Computed values

Tl3SCl (space group C2/m) was studied in r2SCAN+rVV10 shifted to the HSE06 gap, where its refractive index n for 589 nm light polarised at 21° to the c axis equals 3.25, its refractive index at 589 nm for light polarized along b equals 3.41 and its refractive index for 589 nm light polarised at an angle of 13° to the a-axis equals 3.73.
Within r2SCAN+U, cubic perovskite BaVO₃ is found to have a 400–700 nm absorption cross section per volume of a sphere in water in the small-particle limit of 9.6 μm²/μm³ and a 700–1350 nm absorption cross section per volume of a sphere in water in the small-particle limit of 17 μm²/μm³.
LaZnNiFeO₆ (space group Cm, #8) was studied in r2SCAN+U, where its average Bader charge of La equals 2.18 e, its average Bader charge of Zn equals 1.36 e, its average Bader charge of Ni equals 1.41 e, its average Bader charge of Fe equals 1.95 e and its average Bader charge of O equals -1.15 e.
Within r2SCAN meta-GGA, the Rh-In-Sn compound RhInSn₃ (space group C2/m, #12) is found to have a Rh-site V_zz of 1.22 ×10²¹ V/m², an electric field gradient asymmetry η at the rhodium nucleus of 0.20, an In-site V_zz of 14.9 ×10²¹ V/m², an electric field gradient asymmetry η at the indium nucleus of 0.43, a magnitude of C_Q(In) of 278 MHz and a maximum indium nuclear quadrupole resonance (NQR) frequency of 45.6 MHz.